Simulation summary

DFT (r2SCAN) predicts that rhombohedral CsAsF6 (R-3, no. 148) has a mass density of 3.94 g/cm³, a formation energy with respect to competing phases of -290 meV/atom and an atomization energy per atom of 3.77 eV per atom.